Computed values

one-shot HSE06 on r2SCAN+rVV10 orbitals and geometries run on isolated slab with 5 metal-atom layers built from bulk ferroelectric Pca21 HfO2 in the (111) orientation, polarization along c, H2O adsorbed on both sides, 3 per side per 45 Å² surface cell (remark: this method missed its lab check; sensitive to the arrangement of H; the k-mesh can miss a band edge) finished: IP (bulk VBM, P⁺ surface) = 6.27 eV, ionisation potential from the bulk valence band maximum at the negatively polarised face = 8.37 eV
HSE06 on r2SCAN+rVV10 geometries run on a free-standing (101) film of 3 cation layers cut from tetragonal (P42/nmc) ZrO2, indexed on a 3.6 × 3.6 × 5.2 Å cell, bare (remark: not checked against measurements; the k-mesh can miss a band edge) finished: ionization energy averaged over both surfaces = 7.84 eV, electron affinity E_vac − E_C (avg. of both sides) = 2.47 eV, calculated band gap (counting any surface states) = 5.37 eV
one-shot HSE06 on r2SCAN+rVV10 orbitals and geometries run on isolated slab with 6 metal-atom layers built from bulk ferroelectric Pca21 Hf0.5Zr0.5O2 in the (100) orientation, polar axis c, Hf and Zr in alternate planes, 1×2 cell, bare, doped with 2 N for O and 1 O vacancy per 51 Å² cell, dopants in the second cation layer at the face with the lower vacuum level before doping (remark: not checked against measurements; the k-mesh can miss a band edge) finished: ionisation energy (face with the higher vacuum level before doping) = 7.95 eV, ionisation energy (face with the lower vacuum level before doping) = 7.96 eV, electron affinity (face with the higher vacuum level before doping) = 2.99 eV, electron affinity (face with the lower vacuum level before doping) = 3.00 eV, calculated band gap (counting any surface states) = 4.96 eV
one-shot HSE06 on r2SCAN+rVV10 orbitals and geometries run on free-standing (100) film of 5 cation layers cut from body-centred tetragonal (P42/mnm) GaN, 5.5 x 5.5 x 3.2 Å reference cell for hkl, uncovered surfaces (remark: not checked against measurements; the k-mesh can miss a band edge) finished: ionization energy averaged over both surfaces = 6.38 eV, electron affinity E_vac − E_C (avg. of both sides) = 3.28 eV, calculated band gap (counting any surface states) = 3.10 eV
one-shot HSE06 on r2SCAN+rVV10 orbitals and geometries run on isolated slab of 5 cation layers cleaved from bulk brookite TiO2 parallel to (111), 9.2 x 5.4 x 5.1 Å reference cell for hkl, uncovered surfaces (remark: this method missed its lab check; the k-mesh can miss a band edge) finished: bulk-referenced ionization potential (average of the two surfaces) = 8.31 eV